HfZrO4 (HZO) (space group Pc, no. 7), complex formed by Y incorporated on the Hf sublattice and the H interstitial (Y_Hf–H_i), polar orthorhombic phase, Hf and Zr in alternate (001) planes, charge -1, spin 1/2, about C1 symmetry, nucleus: Zr with 7 O at 2.03 to 2.30 Å, 3.55 Å from the atom with the most spin by hybrid DFT (HSE06) (remark: not checked against measurements; this charge is never the stable one; the sign means little, as η is near 1) → CQ(⁹¹Zr) 21.2 MHz, η 0.90